When tricarbonyl(trimethylenemethane)ruthenium adsorbed on a full inhibitor layer of acetylacetone (enol) (bound by Hacac + NH2* → C5H7O2* + NH3; 3.4 per nm²), less one molecule per cell, on amorphous Si3N4 surface with 4.3 NH2 nm⁻² and 4.3 NH nm⁻² (surface cell area 1.16 nm²) is calculated with HSE06-D3(BJ)//r2SCAN+rVV10 (remark: not checked against measurements; one patch of a glass that a learned potential made; the slab has a lower form), the adsorption energy for molecular (undissociated) adsorption, negative if favourable is -0.58 eV. We ran optB88-vdW//r2SCAN+rVV10 on RuO4 adsorbed on a full inhibitor layer of methanesulfonic acid (bound by MeSO3H + OH* → CH3SO3* + H2O; 0.7 per nm²) on model SiOCH: methylated a-SiO2, 2.8 Si-CH3 nm⁻², 1.4 OH nm⁻² (surface cell area 1.45 nm²) (remark: not checked against measurements; one patch of a glass that a learned potential made; the slab may have a lower form) and found that its adsorption energy for molecular (undissociated) adsorption, negative if favourable is -0.61 eV. When bis(ethylcyclopentadienyl)ruthenium adsorbed on a full inhibitor layer of 1-hexyne (bound by BuCCH → C6H9* + ½ H2; 6.3 per nm²), less one molecule per cell, on bare Ru(0001) (1.57 nm² cell) is calculated with optB88-vdW//r2SCAN+rVV10 (remark: not checked against measurements), the adsorption energy for molecular (undissociated) adsorption, negative if favourable is -0.82 eV. We ran optB88-vdW//r2SCAN+rVV10 on tetraisopropoxohafnium adsorbed on a full inhibitor layer of acetylacetone (enol) (bound by Hacac → C5H7O2* + ½ H2; 2.7 per nm²) on bare W(110) (1.48 nm² cell) (remark: not checked against measurements) and found that its adsorption energy for molecular (undissociated) adsorption, negative if favourable is -1.15 eV.